First-principles data

* gas-phase dissociative electron attachment e⁻ + Al(SiMe3)Cl → AlCl + SiMe3⁻: r²SCAN-D4//ωB97X-D3(BJ) (remark: not checked against measurements) thermodynamic energy threshold E_thr at 0 K 0.55 eV
* gas-phase dissociative electron attachment e⁻ + HfCp2 → HfCp + Cp⁻: B2GP-PLYP-D3(BJ)//ωB97X-D3(BJ) (remark: not checked against measurements; a ground state's spin is unsure; spin-contaminated) thermodynamic energy threshold E_thr at 0 K 2.94 eV
* Cl⁻ production by DEA to gas-phase IrClBr2 with IrBr2 as the neutral fragment: r²SCAN-D4//ωB97X-D3(BJ) (remark: not checked against measurements) thermodynamic energy threshold E_thr at 0 K -0.77 eV
* gas-phase DEA reaction IrCl(PF3) + e⁻ → Ir(PF3)⁻ + Cl: r²SCAN-D4//ωB97X-D3(BJ) (remark: not checked against measurements; includes a large, rough spin-orbit shift; a ground state's spin is unsure) thermodynamic energy threshold E_thr at 0 K 2.26 eV